{"formula": "bare C54-phase TiSi₂(001)", "case": "surface Ti atom (bonded to H and 7 Si, and to C and Ga of the adsorbate; level with the adsorbate-free surface's top heavy atom) beside reacted GaEt3 (split into C4H10Ga (on Si and Ti) and C2H5 (on Si and Ti)), adsorption density 0.64 nm⁻²", "xc": "r2SCAN ΔSCF on r2SCAN+rVV10 geometries", "remark": "its lab check passed, but had no case like this; the thin slab distorts; the surface is metastable, as it has a lower form; other products may be lower", "Ti 2p3/2 binding energy shift relative to the substrate peak [eV]": 0.48, "Ti 2p3/2 initial-state shift vs. the substrate line [eV]": 0.85, "Ti 2p3/2 XPS shift due to final-state effects, measured from the substrate's own peak [eV]": -0.37}
{"formula": "bare (100) face of TiN", "case": "surface Ti atom (bonded to 5 N, and to O of the adsorbate; 0.1 Å below the adsorbate-free surface's top heavy atom; one of 2 alike) beside the adsorbed product of the step Ru(dmbd)(CO)3 → Ru(dmbd)(CO)2* + CO* (dmbd = 2,3-dimethylbutadiene), adsorption density 0.86 nm⁻²", "xc": "r2SCAN ΔSCF on r2SCAN+rVV10 geometries", "remark": "its lab check passed, but had no case like this; the product may have lower forms", "Ti 2p3/2 binding energy shift relative to the substrate peak [eV]": 0.21, "Ti 2p3/2 initial-state shift vs. the substrate line [eV]": 0.29, "Ti 2p3/2 XPS shift due to final-state effects, measured from the substrate's own peak [eV]": -0.08}